Computed values

Task: estimate the MACE-MPA-0 (machine-learned potential) result for CoPdSn4 (space group P4/mmm, #123) (remark: without LO-TO splitting).
Answer: ω_max(Γ) 177 cm^-1

Q: What does DFT (PBEsol) give for WCu4Al3 (space group P4/mmm) (remark: without LO-TO splitting)?
A: The ω_max(Γ) is 293 cm^-1.

Q: What does r2SCAN meta-GGA give for AlAs6Ga5 (space group C222, #21) (remark: without LO-TO splitting)?
A: The ω_max(Γ) is 364 cm^-1.

Q: What does Stillinger-Weber (force field) give for CdHgSe2 (space group Cm) (+0.75% biaxial strain in the (001) plane) (remark: without LO-TO splitting)?
A: The ω_max(Γ) is 245 cm^-1.